Task: estimate the r2SCAN+rVV10 result for a free-standing ZrO2 slab (parent phase: polar orthorhombic Pca21, orientation: (010), cation layers: 2) (bulk P along [001], H2O surface density of 2 per 27 Å² on each of the two faces) (remark: not checked against measurements).
Answer: surface stress component parallel to the 5.08 Å lattice vector (positive = tensile) -0.98 N/m